r2SCAN+SOC run on SrMgZn2In2 (P-3m1) finished: cell volume per atom = 24 Å^3/atom
HISS run on triclinic C14H14N4O6 (#2) finished: calculated lowest direct band-gap energy E_dir = 4.265 eV